DFT results

HSEsol predicts that the scandium tungsten nitride Sc2WN4 [Pnma, #62] has a cell volume per atom of 12.7 A^3/atom.
r²SCAN predicts that Ti5TaO3 [P31m] has a cell volume per atom of 12.3 A^3/atom.
r²SCAN predicts that the bismuth tin sulfide Bi2SnS4 [R-3m, #166] has a cell volume per atom of 26.6 A^3/atom.
r²SCAN gives the nickel tantalum oxide Ni3Ta7O20 [P2/c, #13] a cell volume per atom of 11.4 A^3/atom.
r2SCAN+rVV10 predicts that CsRbNa2HfO4 [Ima2] has a cell volume per atom of 19.1 A^3/atom.
r²SCAN gives the tin iridium bromide SnIrBr5 [P212121, #19] (no spin) a cell volume per atom of 36.7 A^3/atom.
r²SCAN gives Ge3N12Ti14 [P-6m2, #187] a cell volume per atom of 10.7 A^3/atom.
r2SCAN+U gives the rubidium manganese tungsten oxide Rb6MnW2O12 [C2/m, #12] a cell volume per atom of 19.9 A^3/atom.
r²SCAN gives the yttrium aluminum nitride Y2Al25N27 [P3m1, #156] a cell volume per atom of 10.8 A^3/atom.
r²SCAN gives AsGeMo3W25 [P4mm, #99] a cell volume per atom of 15.8 A^3/atom.
r²SCAN predicts that Al4CN2O [I-42m, #121] has a cell volume per atom of 10.8 A^3/atom.
r²SCAN predicts that the sodium tantalum nitride NaTaN2 [P-62m, #189] has a cell volume per atom of 18.7 A^3/atom.
r²SCAN gives the calcium protactinium nitride Ca2PaN3 [C2/m, #12] a cell volume per atom of 15.4 A^3/atom.
r²SCAN predicts that Cr15CsMo2Nb18Si8Te2V12 [P-6m2, #187] has a cell volume per atom of 15.5 A^3/atom.
r2SCAN+rVV10 gives V2O5·3H2O [C2, #5] a cell volume per atom of 10.3 A^3/atom.
r²SCAN gives the titanium nickel platinum germanide Ti8NiPt8Ge8 [F-43m, #216] a cell volume per atom of 17.0 A^3/atom.
r2SCAN+U predicts that ordered Sr0.75Ca2.25N2 [R-3, #148] has a cell volume per atom of 19.6 A^3/atom.
r2SCAN+rVV10 gives FLaO12Rb2Sb4 [C2/m, #12] a cell volume per atom of 17.1 A^3/atom.
r2SCAN+rVV10 predicts that RbAg2AsS4 [P3121] has a cell volume per atom of 24.5 A^3/atom.
r²SCAN predicts that the lanthanum actinium vanadium nitride LaAc2V2N6 [I4/mmm, #139] has a cell volume per atom of 14.5 A^3/atom.
r2SCAN+rVV10 predicts that Bi3Li4SbSe8 [P3m1, #156] has a cell volume per atom of 25.9 A^3/atom.
r2SCAN+rVV10 predicts that AlNaNi2RbRh2Si3 [Pmm2, #25] has a cell volume per atom of 18.2 A^3/atom.
r2SCAN+rVV10 predicts that Hf3Ru4Bi [Im-3m] has a cell volume per atom of 16.9 A^3/atom.
r2SCAN+rVV10 gives BeRb2Se2SiTe2 [Cc, #9] a cell volume per atom of 30.8 A^3/atom.